Simulation summary

At the HSE06 level, cubic BaSrAl4 (F-43m) shows a near-Fermi-level density of states (DOS, window half-width ≈ 0.2 eV) of 0.447 states/eV per atom.
According to rMS-RPBEl, orthorhombic RbLiCdSeS (C2221) has an enthalpy of formation of -1.0 eV/atom.
According to HSE06+BSE, HP1-SiS2 (P21/c) (at 8 GPa) has an index of refraction n at a wavelength of 589 nm accounting for electron-hole attraction of 2.596.
According to HSE06, tetragonal Pd2PtAl (P4/mmm) has an elastic stiffness constant C13 of 174.8 GPa, an elastic stiffness constant C33 of 237.1 GPa, an elastic stiffness constant C44 of 92.78 GPa, a Poisson's ratio νH in the Hill approximation of 0.357, a longitudinal acoustic velocity (polycrystalline average) of 4.697 km s⁻¹ and a transverse wave speed cT in a polycrystalline solid of 2.217 km s⁻¹.